DFT results

With HSE06, we obtain for N on O's site with added H near the interface of amorphous SiO2 on amorphous InGaZnO4 (model 2) (1.5 Å into the amorphous InGaZnO4 from interface 1) (remark: one site in one model; the passivant doesn't stay bonded at the defect; its depth differs with its charge) a total spin magnetic moment (q = +2) of 0.00 μB.
With HSE06, we obtain for an O vacancy near the interface of nitrided SiO2 on the polar faces of 4H-SiC (2.0 Å into the amorphous SiO2 from interface 1, the Si face, (0001), of 4H-SiC against nitrided SiO2, at a site bonded to 2 Si) (remark: one site in one model) a total spin magnetic moment (q = 0) of 0.00 μB and a d(Si–Si), shortest across the vacancy in the 0 charge state of 2.43 Å.
With HSE06, we obtain for an O vacancy with added 2 F near the interface of amorphous Al2O3 on amorphous InGaZnO4 (0.7 Å into the amorphous InGaZnO4 from interface 2) (remark: one site in one model) a total spin magnetic moment (q = +1) of 1 μB and a Hirshfeld spin moment of the O atom carrying the most spin, charge state +1 of 0.51 μB.
Calculations on a Si dangling bond (backed by three Si, a centre of the Pb family) near the interface of SiO₂ layer on Si(111) (model no. 2) (1.6 Å on the silicon side of interface no. 1) with HSE06 (remark: one site in one model) yield a total spin magnetic moment (q = 0) of 1 μB, a minimum bond length at the Si atom (Si–Si bond), charge state 0 of 2.329 Å, a q_IAO(Si), charge state 0 of -0.01 e and a Hirshfeld spin moment of the Si atom carrying the most spin, charge state 0 of 0.59 μB.